1. O-vacancy defect near the interface of an amorphous HfO2 film on amorphous SiO2, d_int = 1.2 Å (in a-HfO2, from interface #1): HSE06 (remark: one site in one model; a metastable level; this method missed its lab check) thermodynamic transition level ε(+1/0) relative to the valence band maximum of amorphous HfO2 3.70 eV
2. O-vacancy defect near the interface of an amorphous HfO2 film on amorphous Al2O3, site in the amorphous HfO2 film, 0.5 Å off interface 2, bonds to 1 aluminum and 3 hafnium: HSE06 (remark: one site in one model; not converged with the cell's size; a lower structure may be missing; this method missed its lab check) thermodynamic transition level ε(+2/0) relative to the valence band maximum of amorphous HfO2 3.86 eV, trap depth below the conduction band of amorphous HfO2, +2/0 transition 1.70 eV, thermodynamic transition level ε(+2/0) relative to the valence band maximum of amorphous Al2O3 3.61 eV, trap depth below the conduction band of amorphous Al2O3, +2/0 transition 1.83 eV